Calculated properties

## intermetallic RuNiCuAl<sub>2</sub> (space group I4mm, no. 107)
GGA-PBEsol results
bulk modulus: 185 GPa

## Mn3Co5Ni2 (space group P4/mmm)
GGA-PBEsol results
remark: not the ground state
bulk modulus: 234 GPa

## Fe<sub>6</sub>Mn<sub>3</sub>SiGe<sub>2</sub> (space group Immm, no. 71)
PET-OMat-S (machine-learned potential) results
bulk modulus: 254 GPa

## NbCo<sub>3</sub>C<sub>4</sub> (niobium cobalt carbide) (space group Pm-3m, no. 221)
r²SCAN results
bulk modulus: 294 GPa

## intermetallic Sc<sub>3</sub>CuAl<sub>2</sub> (space group P4/mmm, no. 123)
PET-OMat-S (machine-learned potential) results
bulk modulus: 79 GPa

## ordered In<sub>0.5</sub>Al<sub>0.5</sub>P<sub>0.5</sub>Sb<sub>0.5</sub> (space group P222<sub>1</sub>, no. 17)
GGA-PBEsol results
bulk modulus: 60 GPa

## intermetallic CaLaRh<sub>2</sub>Sn<sub>4</sub> (space group P-1, no. 2)
PET-OMat-S (machine-learned potential) results
bulk modulus: 67 GPa

## TiNbWAl (space group F-43m)
GGA-PBEsol results
bulk modulus: 184 GPa

## intermetallic AgPd<sub>4</sub>Sn (space group R3, no. 146)
GGA-PBEsol results
bulk modulus: 171 GPa

## intermetallic Y<sub>3</sub>Au<sub>5</sub> (space group P-62m, no. 189)
PET-OMat-S (machine-learned potential) results
bulk modulus: 88 GPa

## ScZrZn2 (space group Fm-3m)
DFT-LDA results
bulk modulus: 107 GPa

## intermetallic MnCoPtNi<sub>6</sub> (space group Cm, no. 8)
PET-OMat-S (machine-learned potential) results
bulk modulus: 150 GPa

## PtSnS<sub>3</sub>Se (space group Cm, no. 8)
rVV10 results
bulk modulus: 41 GPa

## ordered Ni<sub>3</sub>Si<sub>3.5</sub>Ge<sub>0.5</sub> (space group Pm, no. 6)
PET-OMat-S (machine-learned potential) results
bulk modulus: 151 GPa

## intermetallic PtCu<sub>4</sub>Ni<sub>2</sub> (space group P-1, no. 2)
EAM (force field) results
bulk modulus: 167 GPa

## MgHg<sub>2</sub>Te<sub>3</sub> (magnesium mercury telluride) (space group Cmc2<sub>1</sub>, no. 36)
GGA-PBEsol results
bulk modulus: 39 GPa

## Co5Cu2 (space group C2/m)
PET-OMat-S (machine-learned potential) results
bulk modulus: 177 GPa

## AlInV2O8 (space group C2/m)
GAM results
bulk modulus: 92 GPa

## Nb<sub>2</sub>Ti<sub>2</sub>CN<sub>3</sub> (space group P4mm, no. 99)
PET-OMat-S (machine-learned potential) results
bulk modulus: 275 GPa

## ordered Ta<sub>2.5</sub>Nb<sub>0.5</sub>Si<sub>2</sub> (space group P4/m, no. 83)
GGA-PBEsol results
bulk modulus: 221 GPa

## HgPb2Br4 (space group C2/m)
GGA-PBEsol results
bulk modulus: 10 GPa

## ordered Hf<sub>0.75</sub>Ti<sub>0.25</sub>SSe (space group Pm, no. 6)
SevenNet-0+D3(BJ) (machine-learned potential) results
bulk modulus: 38 GPa

## Sn<sub>4</sub>Fe<sub>4</sub>Ru<sub>3</sub>OsZr<sub>4</sub> (space group P-43m, no. 215)
PET-OMat-S (machine-learned potential) results
bulk modulus: 169 GPa

## Sc<sub>3</sub>SiC (space group Pm-3m, no. 221)
GGA-PBEsol results
bulk modulus: 116 GPa